Simulation summary

Q: What does PBEsol ΔSCF on r2SCAN+rVV10 geometries give for a surface O atom (bonded to Si, and to Si of the adsorbate; level with the adsorbate-free surface's top heavy atom) beside reacted SiHCl3 (split into Cl3Si (on O) and H (on Si)) on dried amorphous SiO2, with strained, exposed Si and 1.4 free OH per nm² (coverage 0.69 per nm²) (remark: its lab check passed, but had no case like this; one small patch, and a learned potential made the glass; the surface is metastable, as it has a lower form; other products may be lower)?
A: The O 1s core-level binding energy (CLBE, from the surface's pre-adsorption vacuum level, aligned to one measured peak) is 538.09 eV and the O 1s chemical shift referenced to the substrate's own O 1s line is -0.09 eV.

Q: What does PBEsol ΔSCF on r2SCAN+rVV10 geometries give for an O atom (bonded to C and Ti; one of 4 alike) of gaseous tetraethoxotitanium (Ti(OEt)4) (isolated molecule)?
A: The binding energy Eb of the oxygen 1s level with respect to the vacuum level on a scale anchored to one measured peak is 536.69 eV and the O 1s binding energy shift relative to O bonded to 2 H in gas-phase H2O is -3.21 eV.

Task: estimate the r2SCAN ΔSCF on r2SCAN+rVV10 geometries result for an O atom (in C5O5W; bonded to C; O-C 1.14 Å) of reacted W(CO)6 (split into C5O5W (on Si) and CO (on Si)) on bare Si(100), with buckled dimers (p(2×2)) (coverage 0.85 per nm²) (remark: its lab check passed, but had no case like this; other products may be lower; less sure, as electrons probably drifted into a level that the hole pulls down).
Answer: O 1s core-level binding energy (CLBE, from the surface's pre-adsorption vacuum level, aligned to one measured peak) 538.61 eV

Task: estimate the r2SCAN ΔSCF on r2SCAN+rVV10 geometries result for an O atom (bonded to Mo) of gaseous tetrachlorooxomolybdenum (MoOCl4) (isolated molecule) (remark: its lab check passed, but lacked some of these elements).
Answer: binding energy Eb of the oxygen 1s level with respect to the vacuum level on a scale anchored to one measured peak 539.12 eV, O 1s binding energy shift relative to O bonded to 2 H in gas-phase H2O -0.78 eV, initial-state contribution to the oxygen 1s chemical shift from oxygen with 2 bonded hydrogen neighbours in H2O vapour 2.78 eV and final-state relaxation contribution to the O 1s chemical shift from oxygen bonded to 2 hydrogen atoms in the free H2O molecule -3.56 eV

Task: estimate the r2SCAN ΔSCF on r2SCAN+rVV10 geometries result for an O atom (bonded to C and Si, and to Hf of the surface) of intact adsorbed SiMe3(OEt) on amorphous HfO2 with 6.7 OH per nm² (coverage 0.84 per nm²) (remark: its lab check passed, but had no case like this; one small patch, and a learned potential made the glass).
Answer: O 1s core-level binding energy (CLBE, from the surface's pre-adsorption vacuum level, aligned to one measured peak) 537.10 eV, O 1s chemical shift referenced to the substrate's own O 1s line 2.76 eV, initial-state O 1s chemical shift referenced to the substrate signal 1.75 eV and final-state contribution to the O 1s core-level shift relative to the substrate peak 1.01 eV

Task: estimate the PBEsol ΔSCF on r2SCAN+rVV10 geometries result for a surface O atom (bonded to H and Si, and to Hf of the adsorbate; donating an H bond to O; level with the adsorbate-free surface's top heavy atom; one of 3 alike) beside intact adsorbed HfF4 on 4H-SiC(0001):OH (all top Si atoms singly terminated) (coverage 1.02 per nm²) (remark: its lab check passed, but had no case like this; an idealized termination).
Answer: O 1s core-level binding energy (CLBE, from the surface's pre-adsorption vacuum level, aligned to one measured peak) 537.39 eV

Task: estimate the LAK ΔSCF on r2SCAN geometries result for an O atom (bonded to 3 Hf at 2.06 to 2.10 Å; 3.5 Å into the monoclinic HfO2(010) from the electrode's outer plane) in a stack of monoclinic HfO2(010) between Mo(110) electrodes (remark: atoms' shifts narrowly missed their lab check; one small model of the interface; the oxide's binding energies are probably too high).
Answer: XPS binding energy of O 1s with respect to the Fermi level, calibrated to a single experimental line 530.95 eV

Q: What does PBEsol ΔSCF on r2SCAN+rVV10 geometries give for an O atom (bonded to Mo, and to Si of the surface; one of 2 alike) of intact adsorbed MoO2Cl2 on bare NiSi(010), in the setting Pnma, whose b is the shortest axis (coverage 0.89 per nm²) (remark: its lab check passed, but had no case like this; the thin slab distorts; the surface is metastable, as it has a lower form)?
A: The Fermi-referenced O 1s XPS binding energy calibrated to a single measured peak is 530.24 eV.

Q: What does LAK ΔSCF on r2SCAN geometries give for an O atom (bonded to 3 Hf at 2.02 to 2.15 Å; 1.6 Å from the defect's centre; 3.1 Å into the amorphous HfO2 from the electrode's outer plane) at an O vacancy (2.2 Å into the amorphous HfO2 from the electrode's outer plane) in a stack of amorphous HfO2 between Ru(0001) electrodes (remark: atoms' shifts narrowly missed their lab check; one small model of the interface; the stack has a lower, rebuilt form; includes a wider rearrangement of the stack; the oxide's binding energies are probably too high)?
A: The XPS binding energy of O 1s with respect to the Fermi level, calibrated to a single experimental line is 530.31 eV.

Task: estimate the r2SCAN ΔSCF on r2SCAN+rVV10 geometries result for a surface O atom (bonded to H and Zn; accepting 2 H bonds from O; 0.6 Å above the adsorbate-free surface's top heavy atom) beside intact adsorbed EtOH on hydroxylated w-ZnO(0001) with a bridging OH coverage of 5.6 nm⁻² (coverage 0.92 per nm²) (remark: the slab has an unscreened polarization field; the slab's own field lowers the top's lines by roughly 0.2 eV against the substrate's; at best metastable, as a reacted form is lower; a bond of the surface opens).
Answer: O 1s core-level binding energy (CLBE, from the surface's pre-adsorption vacuum level, aligned to one measured peak) 534.93 eV, O 1s chemical shift referenced to the substrate's own O 1s line 1.65 eV and initial-state O 1s chemical shift referenced to the substrate signal 0.22 eV

Task: estimate the HSE06 ΔSCF on r2SCAN+rVV10 geometries result for an O atom (bonded to H and C, and to Al of the surface) of intact adsorbed EtOH on amorphous Al2O3 with 7.2 F per nm² (coverage 0.90 per nm²) (remark: its lab check passed, but had no case like this; one small patch, and a learned potential made the glass; the surface is metastable, as it has a lower form).
Answer: O 1s core-level binding energy (CLBE, from the surface's pre-adsorption vacuum level, aligned to one measured peak) 541.09 eV and O 1s chemical shift referenced to the substrate's own O 1s line 3.37 eV

Q: What does HSE06 ΔSCF on r2SCAN+rVV10 geometries give for a surface O atom (bonded to Mo of the adsorbate; 1.9 Å above the adsorbate-free surface's top heavy atom) beside reacted MoF6 (turned into F6MoO (with O from the slab, on In and Zn)) on non-crystalline InGaZnO4 carrying 6.9 OH per nm² of surface (coverage 0.86 per nm²) (remark: its lab check passed, but had no case like this; one small patch, and a learned potential made the glass; the surface is metastable, as it has a lower form; other products may be lower; less sure, as electrons probably drifted into a level that the hole pulls down)?
A: The O 1s core-level binding energy (CLBE, from the surface's pre-adsorption vacuum level, aligned to one measured peak) is 537.16 eV and the O 1s chemical shift referenced to the substrate's own O 1s line is 2.63 eV.

Task: estimate the PBEsol ΔSCF on r2SCAN+rVV10 geometries result for a surface O atom (bonded to H and Ga; accepting 2 H bonds from O, donating an H bond to O; 0.2 Å below the surface's top heavy atom; one of 6 alike) of hydroxylated β-Ga2O3(010) (5.8 terminal OH/nm², 5.8 bridging OH/nm²) (remark: its lab check passed, but had no case like this).
Answer: binding energy Eb of the oxygen 1s level with respect to the vacuum level on a scale anchored to one measured peak 536.31 eV and O 1s chemical shift referenced to the substrate's own O 1s line 0.54 eV

Q: What does PBEsol ΔSCF on r2SCAN+rVV10 geometries give for an O atom (bonded to C, and to Ti of the surface) of intact adsorbed CF3COOH on clean TiN(100) (coverage 0.86 per nm²) (remark: its lab check passed, but had no case like this; at best metastable, as a reacted form is lower)?
A: The Fermi-referenced O 1s XPS binding energy calibrated to a single measured peak is 531.67 eV.

Q: What does r2SCAN ΔSCF on r2SCAN+rVV10 geometries give for an O atom (bonded to H and Si) of gaseous silanol (SiH3(OH)) (isolated molecule)?
A: The binding energy Eb of the oxygen 1s level with respect to the vacuum level on a scale anchored to one measured peak is 539.01 eV, the O 1s binding energy shift relative to O bonded to 2 H in gas-phase H2O is -0.89 eV, the initial-state contribution to the oxygen 1s chemical shift from oxygen with 2 bonded hydrogen neighbours in H2O vapour is 0.10 eV and the final-state relaxation contribution to the O 1s chemical shift from oxygen bonded to 2 hydrogen atoms in the free H2O molecule is -0.99 eV.

Q: What does r2SCAN ΔSCF on r2SCAN+rVV10 geometries give for a surface O atom (bonded to 3 Ru, and to Al of the adsorbate; 0.1 Å above the adsorbate-free surface's top heavy atom) beside intact adsorbed AlH3(NMe3) on Ru(0001), with a quarter layer of O in hcp hollows (2×2) (coverage 0.99 per nm²) (remark: its lab check passed, but had no case like this; at best metastable, as a reacted form is lower)?
A: The Fermi-referenced O 1s XPS binding energy calibrated to a single measured peak is 530.35 eV.